DFT results

Calculations on RhPdNi2Ga2 in P4mm with PET-OMat-S (machine-learned potential) yield a C44 of 20.02 GPa and a Poisson's ratio (Hill) of 0.412. Calculations on Cd<sub>3</sub>Mg<sub>3</sub>S<sub>4</sub>Se<sub>2</sub> in P3m1, trigonal (biaxially strained by -3% in the (0001) plane) with PBEsol yield a V/N of 24.0 Å³ per atom. Calculations on LaSb in P4/mmm with r²SCAN yield a wavenumber of the lowest-lying optical phonon at the Brillouin zone centre (negative if imaginary) of 76.58 1/cm. With PBEsol, we obtain for InNiCoSb in Pmma, orthorhombic (biaxially strained by +1.5% in the (100) plane) a total magnetic moment per atom of 0.18 μB/atom. With r2SCAN+rVV10, we obtain for Ni<sub>4</sub>Ca<sub>7</sub>Sr in P1, triclinic (+4.5% (100) biaxial strain, out-of-plane dimension fixed) a N(E) within ~0.4 eV of E<sub>F</sub> of 0.826 states/eV per atom. Calculations on pentacopper silicide (Cu<sub>5</sub>Si) in P-62m, hexagonal with LDA yield a formation energy of -0.08 eV per atom. Calculations on Ir<sub>3</sub>Co in Pm-3m, cubic (biaxially strained by -2.4% in the (001) plane) with SCAN+rVV10 yield a N(E) within ~0.2 eV of E<sub>F</sub> of 1.185 states/eV per atom, a ⟨v<sub>F</sub>⟩ of 4.520 10⁵ m/s, a total energy per atom referenced to zero strain of 35.03 meV per atom and an average in-plane normal stress (+ tensile, − compressive) of -19.08 GPa. Calculations on CuIrCoTi in P4<sub>2</sub>22, tetragonal with r²SCAN yield a total magnetic moment per atom of 0.28 μB/atom. Calculations on RhAgCs<sub>2</sub>Cl<sub>6</sub> in Fm-3m, cubic with r²SCAN yield a lattice parameter a of 10.18 Å, a ρ of 4.338 g/cm^3 and a mean nearest-neighbour distance of 2.660 Å. With PBEsol, we obtain for RhAgNiAl5 in P3m1 a theoretical E<sub>g</sub> of 0.00 eV. With MACE-MPA-0 (machine-learned potential), we obtain for Bi<sub>2</sub>InZr<sub>2</sub>Hf<sub>4</sub> in Amm2, orthorhombic a V/N of 23.0 Å³ per atom. Calculations on C<sub>20</sub>H<sub>8</sub>F<sub>2</sub>Mn<sub>2</sub>O<sub>8</sub>S<sub>2</sub> in P-1, triclinic with rVV10 (remark: doubtful) yield an electron effective mass of 7.08 m0.